Computed values

Within r2SCAN+rVV10, HgZnAs4 (P1) is found to have a net magnetic moment μ of 0.00 μB per atom.

CdScCeH₇ (#2) was studied in r2SCAN+rVV10 (remark: the magnetic order is undecided), where its net magnetic moment μ equals 0.10 μB per atom.

Within r2SCAN, the TaScB₄(011) surface (#71) is found to have a surface energy per unit area of 2.88 J m-2.

Ni₃O₄ (#12) was studied in r2SCAN+U, where its density equals 5.83 g/cm³, its formation energy with respect to competing phases equals 56 meV per atom and its total density of states (TDOS) at EF equals 0.09 per eV per atom.

MgNi3CoO6 (C2) was studied in r2SCAN+U, where its volume equals 9.6 Å^3/atom.

Within PBEsol+DMFT at 600 K with a fixed double counting, paramagnetic, BaCoN (Cmcm) (double counting: fixed, bands: pbesol, kelvin: 600) is found to have a DMFT gap in the paramagnetic phase of 0.0 eV, a DMFT mass enhancement 1/Z of 2.64, a Sommerfeld constant per formula unit calculated within DMFT of 25.0 mJ/(mol K²), a max. long-lived local moment mz (DMFT, PM phase) of 0.91 μ_B and a largest single-axis instantaneous local moment from dynamical mean-field theory of 1.64 μ_B.

Within r2SCAN+U+rVV10, FeMnGeO₄ (#62) is found to have a formation enthalpy of -1.85 eV per atom.

Within r2SCAN+U, FeCoNiCuO₄ (#11) is found to have a largest atomic magnetic moment of 4.00 μ_B, a μ0M of 0.00 T and a ferromagnetic stabilization energy relative to the lowest competing magnetic order of -77 meV per magnetic atom.

Within r2SCAN, Mg₅SiP₂ (#15) is found to have a density of 2.03 g/cm³, a formation energy with respect to competing phases of 30 meV per atom and a cohesive energy per atom of 3.06 eV per atom.

Within r2SCAN+rVV10, GeNb2O7 (Cm) is found to have a formation enthalpy of -2.53 eV per atom.

Within r2SCAN, Sr2ZnSeO6 (R-3m) is found to have a net magnetic moment μ of 0.00 μB per atom.

Within r2SCAN+rVV10, Ni2SiTe4 (P-3m1) is found to have a net magnetic moment μ of 0.00 μB per atom.

Within r2SCAN, Ni₃MgP₂ (#38) is found to have a net magnetic moment μ of 0.00 μB per atom.

Ag₃HSe₂O₈ (#2) was studied in AFQMC on cohesion (against r2SCAN), where its cohesive energy correction ΔE_coh from AFQMC equals -0.01 eV per atom.

Within r2SCAN, LiSc2TaO6 (Pmn21) is found to have a density of 5.35 g/cm³, a formation energy with respect to competing phases of 5 meV per atom and a cohesive energy per atom of 6.86 eV per atom.

Within r2SCAN+U, RhFeO₃ (#194) is found to have a magnetisation with non-collinear order allowed of 0.00 T and an energy of the FM state above the lowest magnetic order (collinear or noncollinear) of 281 meV per magnetic atom.